DFT results

Formula, Case, Functional, Remark, Result
amorphous Ga-Zn-O with Ga:Zn = 1:2, "O atom (bonded to 1 Ga and 2 Zn; 2.64 Å from the defect) at an O vacancy holding two H (charge +2; as one H on metal and a hydroxyl; the missing O was bonded to 1 Ga and 3 Zn; nearest metals Ga at 1.7 Å, Zn at 2.3 Å, Zn at 2.8 Å, Zn at 3.0 Å and Zn at 3.4 Å)", LAK on r2SCAN geometries, such values missed their lab check; a learned potential made the glass, ¹⁷O quadrupolar coupling constant C_Q 4.04 MHz
amorphous In-Zn oxide (In:Zn = 1:5), "O atom (bonded to 4 Zn; 3.33 Å from the defect) at an O vacancy (charge +2; the missing O was bonded to 1 In and 3 Zn; nearest metals Zn at 2.2 Å, In at 2.3 Å, Zn at 2.3 Å, Zn at 2.5 Å and Zn at 3.3 Å)", r2SCAN, such values missed their lab check; a learned potential made the glass, ¹⁷O quadrupolar coupling constant C_Q 0.63 MHz; ηQ 0.60
a-In–Ga–Zn–O with cation ratio In:Ga:Zn = 1:4:1, "O atom (bonded to 2 Ga and 1 Zn; 3.33 Å from the defect) at an O vacancy holding two H (charge +2; as one H on metal and a hydroxyl; the missing O was bonded to 2 Ga and 1 Zn; nearest metals Ga at 1.9 Å, Ga at 2.2 Å, Zn at 2.6 Å, Ga at 3.0 Å and Ga at 3.6 Å)", r2SCAN, such values missed their lab check; a learned potential made the glass, ¹⁷O quadrupolar coupling constant C_Q 5.79 MHz; ηQ 0.52
amorphous In-Ga-O with In:Ga = 1:5, "O atom (bonded to 1 In and 2 Ga; 3.00 Å from the defect) at interstitial H (charge +1; as a hydroxyl; nearest metals Ga at 2.5 Å, Ga at 2.6 Å, In at 2.8 Å, Ga at 2.8 Å and Ga at 2.8 Å)", LAK on r2SCAN geometries, such values missed their lab check; a learned potential made the glass; includes a lasting rearrangement of the glass, ¹⁷O quadrupolar coupling constant C_Q 6.84 MHz
amorphous In-Zn-O with In:Zn = 1:2, "O atom (bonded to 4 Zn; 3.07 Å from the defect) at interstitial H (charge +1; as a hydroxyl; nearest metals Zn at 2.4 Å, Zn at 2.5 Å, In at 2.7 Å, In at 2.7 Å and Zn at 3.0 Å)", LAK on r2SCAN geometries, such values missed their lab check; a learned potential made the glass, ¹⁷O quadrupolar coupling constant C_Q -2.68 MHz
amorphous Ga-Zn-O with Ga:Zn = 2:1, "O atom (bonded to 2 Ga and 1 Zn; 3.12 Å from the defect) at an O vacancy with one H 2.8 Å away (charge -1; as H on metal; the missing O was bonded to 2 Ga and 1 Zn; the metals nearest to the vacant site are Ga at 1.5 Å, Ga at 1.5 Å, Zn at 2.6 Å, Ga at 3.5 Å and Zn at 3.5 Å)", LAK on r2SCAN geometries, such values missed their lab check; a learned potential made the glass; metals trap two of the electrons, ¹⁷O quadrupolar coupling constant C_Q 6.34 MHz
a-In–Ga–Zn–O with cation ratio In:Ga:Zn = 1:2:1, "O atom (of a hydroxyl; neighbours Ga at 1.96 Å (which has 5 O), Zn at 2.06 Å (3 O); H at 0.969 Å; 0.97 Å from the defect) at interstitial H (charge -1; as a hydroxyl; nearest metals Zn at 2.5 Å, Ga at 2.5 Å, Ga at 2.6 Å, Zn at 2.9 Å and Ga at 3.1 Å)", r2SCAN, "such values missed their lab check; a learned potential made the glass; it may ionize in a larger cell; metals trap two of the electrons, and in HSE06 such forms are almost never as stable as charge +1; includes a lasting rearrangement of the glass; the sign means little, as η is near 1", ¹⁷O quadrupolar coupling constant C_Q -6.13 MHz; ηQ 0.93
amorphous Ga-Zn-O with Ga:Zn = 1:5, "O atom (bonded to 1 Ga and 2 Zn; 3.21 Å from the defect) at interstitial H (charge -1; as a hydroxyl; nearest metals Ga at 2.2 Å, Ga at 2.5 Å, Zn at 2.6 Å, Zn at 2.6 Å and Zn at 2.9 Å)", r2SCAN, "such values missed their lab check; a learned potential made the glass; it may ionize in a larger cell; metals trap two of the electrons, and in HSE06 such forms are almost never as stable as charge +1", ¹⁷O quadrupolar coupling constant C_Q 3.52 MHz; ηQ 0.74
amorphous In-Ga-O with In:Ga = 2:1, "O atom (bonded to 2 In and 1 Ga; 1.75 Å from the defect) at interstitial H (charge -1; as a hydroxyl; nearest metals In at 2.5 Å, In at 2.7 Å, In at 2.7 Å, In at 2.7 Å and In at 2.8 Å)", HSE06 on r2SCAN geometries, "such values missed their lab check; a learned potential made the glass; metals trap two of the electrons, and in HSE06 such forms are almost never as stable as charge +1; includes a lasting rearrangement of the glass", ¹⁷O quadrupolar coupling constant C_Q 4.52 MHz
non-crystalline Ga2O3, "O atom (bonded to 3 Ga at 1.85 to 1.91 Å), no defects, quench #5", LAK on r2SCAN geometries, such values missed their lab check; a learned potential made the glass, ¹⁷O quadrupolar coupling constant C_Q 4.90 MHz
amorphous In-Zn oxide (In:Zn = 1:3), "O atom (bonded to 3 In and 1 Zn at 1.92 to 2.28 Å), defect-free, quenched sample 7", r2SCAN with semicore states, such values missed their lab check; a learned potential made the glass, ¹⁷O quadrupolar coupling constant C_Q -1.77 MHz
"a-InGaZnO4 (low density, 5.53 g/cc)", "O atom (bonded to 2 In and 1 Ga; 3.16 Å from the defect) at two interstitial H from a split H2 (charge 0; as one H on metal and a hydroxyl; the metals nearest to either H are Zn at 1.6 Å, Ga at 2.4 Å, Zn at 2.5 Å, Ga at 2.6 Å and Zn at 2.7 Å)", r2SCAN, such values missed their lab check; a learned potential made the glass, ¹⁷O quadrupolar coupling constant C_Q 5.36 MHz; ηQ 0.54
a-In–Ga–Zn–O with cation ratio In:Ga:Zn = 2:1:3, "O atom (bonded to 1 In and 2 Zn; 3.27 Å from the defect) at an O vacancy holding two H (charge +2; as one H on metal and a hydroxyl; the missing O was bonded to 3 In and 1 Zn; nearest metals In at 2.1 Å, In at 2.1 Å, Zn at 2.5 Å, In at 2.6 Å and Zn at 3.2 Å)", HSE06 on r2SCAN geometries, such values missed their lab check; a learned potential made the glass, ¹⁷O quadrupolar coupling constant C_Q 4.30 MHz
a-In–Ga–Zn–O with cation ratio In:Ga:Zn = 2:3:1, "O atom (bonded to 2 In and 1 Ga at 1.81 to 2.15 Å), no defects, quench #8", LAK on r2SCAN geometries, such values missed their lab check; a learned potential made the glass, ¹⁷O quadrupolar coupling constant C_Q 4.98 MHz
amorphous In-Ga-O with In:Ga = 1:2, "O atom (bonded to 1 In and 2 Ga; 2.66 Å from the defect) at an O vacancy (charge +2; the missing O was bonded to 3 Ga; nearest metals Ga at 1.8 Å, Ga at 2.1 Å, Ga at 2.8 Å, In at 3.1 Å and Ga at 3.5 Å)", LAK on r2SCAN geometries, such values missed their lab check; a learned potential made the glass, ¹⁷O quadrupolar coupling constant C_Q -6.28 MHz
a-In–Ga–Zn–O with cation ratio In:Ga:Zn = 3:2:1, "O atom (bonded to 3 In and 1 Ga at 1.97 to 2.22 Å), no defects, quench #4", LAK on r2SCAN geometries, such values missed their lab check; a learned potential made the glass, ¹⁷O quadrupolar coupling constant C_Q 2.28 MHz
a-In–Ga–Zn–O with cation ratio In:Ga:Zn = 1:3:6, "O atom (bonded to 1 Ga and 3 Zn; 3.60 Å from the defect) at interstitial H (charge +1; as a hydroxyl; nearest metals Zn at 2.3 Å, Ga at 2.5 Å, Ga at 2.6 Å, Zn at 2.7 Å and Ga at 3.1 Å)", HSE06 on r2SCAN geometries, such values missed their lab check; a learned potential made the glass, ¹⁷O quadrupolar coupling constant C_Q -2.33 MHz
amorphous In-Zn-O with In:Zn = 2:1, "O atom (bonded to 2 In and 2 Zn; 2.70 Å from the defect) at an O vacancy holding one H (charge +1; as H on metal; the missing O was bonded to 2 In and 2 Zn; nearest metals Zn at 2.2 Å, Zn at 2.3 Å, In at 2.3 Å, In at 2.6 Å and In at 3.0 Å)", r2SCAN, such values missed their lab check; a learned potential made the glass, ¹⁷O quadrupolar coupling constant C_Q -2.90 MHz; ηQ 0.08
amorphous In-Ga-Zn oxide (In:Ga:Zn = 2:1:2), "O atom (bonded to 1 In and 3 Zn; 3.11 Å from the defect) at an O vacancy holding one H (charge -1; as H on metal; the missing O was bonded to 2 In and 2 Zn; nearest metals In at 2.0 Å, Zn at 2.0 Å, In at 2.1 Å, Zn at 2.3 Å and Ga at 3.4 Å)", HSE06 on r2SCAN geometries, "such values missed their lab check; a learned potential made the glass; it may ionize in a larger cell; metals trap two of the electrons, and in HSE06 such forms are almost never as stable as charge +1", ¹⁷O quadrupolar coupling constant C_Q -3.10 MHz
amorphous Ga-Zn oxide (Ga:Zn = 5:1), "O atom (bonded to 3 Ga; 3.66 Å from the defect) at interstitial H (charge +1; as a hydroxyl; nearest metals Ga at 2.3 Å, Ga at 2.4 Å, Ga at 2.5 Å, Ga at 2.6 Å and Ga at 3.4 Å)", HSE06 on r2SCAN geometries, such values missed their lab check; a learned potential made the glass; includes a lasting rearrangement of the glass, ¹⁷O quadrupolar coupling constant C_Q 6.41 MHz
a-In–Ga–Zn–O with cation ratio In:Ga:Zn = 3:1:1, "O atom (bonded to 3 In and 1 Ga; 3.14 Å from the defect) at an O vacancy holding one H (charge -1; as H on metal; the missing O was bonded to 4 In; nearest metals In at 2.2 Å, In at 2.3 Å, In at 2.5 Å, In at 2.6 Å and Ga at 3.5 Å)", LAK on r2SCAN geometries, "such values missed their lab check; a learned potential made the glass; it may ionize in a larger cell; metals trap two of the electrons, and in HSE06 such forms are almost never as stable as charge +1; the sign means little, as η is near 1", ¹⁷O quadrupolar coupling constant C_Q 2.85 MHz
a-In–Ga–Zn–O with cation ratio In:Ga:Zn = 5:1:6, "O atom (bonded to 4 In; 3.09 Å from the defect) at an O vacancy holding one H (charge +1; as H on metal; the missing O was bonded to 2 In and 2 Zn; nearest metals Zn at 1.7 Å, In at 2.0 Å, In at 2.6 Å, Zn at 2.8 Å and Zn at 3.0 Å)", r2SCAN, "such values missed their lab check; a learned potential made the glass; the sign means little, as η is near 1", ¹⁷O quadrupolar coupling constant C_Q -1.94 MHz; ηQ 0.93
amorphous In-Ga-O with In:Ga = 1:1, "O atom (bonded to 1 In and 2 Ga; 2.82 Å from the defect) at an O vacancy holding one H (charge +1; as H on metal; the missing O was bonded to 1 In and 2 Ga; nearest metals Ga at 1.6 Å, In at 2.2 Å, Ga at 2.8 Å, In at 3.4 Å and Ga at 3.6 Å)", r2SCAN, such values missed their lab check; a learned potential made the glass; includes a lasting rearrangement of the glass, ¹⁷O quadrupolar coupling constant C_Q 5.72 MHz; ηQ 0.48
amorphous Ga-Zn-O with Ga:Zn = 1:1, "O atom (bonded to 1 Ga and 3 Zn; 2.77 Å from the defect) at interstitial H (charge -1; as H on metal; nearest metals Zn at 1.7 Å, Zn at 1.8 Å, Zn at 2.3 Å, Zn at 2.4 Å and Zn at 2.7 Å)", LAK on r2SCAN geometries, such values missed their lab check; a learned potential made the glass; usually not the lowest form at this charge; includes a lasting rearrangement of the glass, ¹⁷O quadrupolar coupling constant C_Q 3.34 MHz